First-principles data

ordered AgInSe₁.₅S₀.₅ (001) (C2), outermost layer Se, subsurface In, from the bulk band edges | hybrid DFT (HSE06) | ionization energy 6.15 eV
SrNbVO6 (P3), (11-20) surface, ending in O over O and O, from the bulk band edges | DFT (r2SCAN) | ionization energy 8.03 eV